Simulation summary

r²SCAN+rVV10 run on α-cristobalite SiO2(101) with 4.9 single silanols per nm², surface O atom (bonded to H and Si, and to Al of the adsorbate; 0.1 Å below the adsorbate-free surface's top heavy atom) beside the adsorbed product of the step O-AlMe(OiPr)* + H → O-AlMe(OCMe2)* + H2 (earlier: AlMe2(OiPr) monomer binds at O-H and loses Me as CH4), coverage 0.61 per nm² (remark: the product may have lower forms) finished: bond length O-H = 0.97 Å, bond length O-Si = 1.69 Å, bond length O-Al (to the adsorbate) = 1.97 Å